According to HSE06, tetragonal NbNaO3 (P4/mbm) has a calculated E_g of 2.93 eV. Experiment gives NbNaO3 (orthorhombic perovskite, Pbcm) a band gap of 3.45 eV.
According to EAM (force field), AuPd2 (Cmcm) has a volume of 15.5 Å³ per atom.
According to PET-OMAD-S (machine-learned potential), a (1 1 0)-oriented surface of rock-salt ZnO (12.1 Å thick layer) has a surface energy σ of 1.57 J/m².
At the LDA level, tetragonal TlS (I4/mcm) shows a calculated E_g of 0.47 eV. In the lab, it shows a band gap of 0.9 eV.
According to LAK, the neutral chlorine vacancy in alpha-MgCl2 (periodic cell with 36 atoms) has a total spin moment m_s of the cell of 1 μ_B and a largest local magnetic moment (spin contribution) of 0.035 μ_B.
According to PBE+D3(BJ), neutral bismuth on the sulfur site in demicheleite-(I) (BiSI) (Pnma) (24-atom supercell, referenced to the pure elements) has a formation energy of 2.07 eV.
At the PBE level, GeHf5N8 (Pm) (remark: doubtful: it includes the strain energy of another functional's geometry) shows an E_form of -1.24 eV atom⁻¹.
At the PBEsol+D3(BJ) level, Te (C2) shows a calculated E_g of 0.00 eV. In the lab, Te (hexagonal, P3121) shows a band gap of 0.33 eV.
According to PBE, Ge2BiSbTe5 (Cm) has an a-axis lattice constant of 13.77 Å, a b of 6.168 Å, a cell length c of 9.716 Å, a density of 6.218 g/cm³, a mean nearest-neighbor separation of 2.872 Å and a β (conventional cell) of 133.9 °.
According to rev-vdW-DF2, a silicon-for-antimony substitution (site 1 of 3) in BiSb3Se6 (Cm) (site fraction 1/9) has a substitution energy of 0.73 eV.
According to rVV10, a free-standing 2D crystal of PbO (P4/nmm) (1L nanosheet) has an E_form of -1.13 eV atom⁻¹.
According to PBE, Li3PSe3S (Cm) has a volume of 22.6 Å³ per atom.